Simulation summary

According to PBE0-D3(BJ)//ωB97X-D3(BJ), the reactant-side complex (gas-phase ligand exchange, W(CH₃)₆ + AlCl₃ → W(CH₃)₅Cl + Al(CH₃)Cl₂) (singlet) (remark: not checked against measurements) has an enthalpy at 298 K relative to the separated reactants of -62.0 kJ/mol. According to r²SCAN-D4//ωB97X-D3(BJ), the product complex of the gas-phase protolysis Rh(EtCp)(CO)2 + N2H4 → Rh(NH2NH)(CO)2 + EtCpH (singlet; EtCpH: 1-ethylcyclopentadiene) (remark: not checked against measurements) has an enthalpy at 298 K relative to the separated reactants of 41.7 kJ/mol.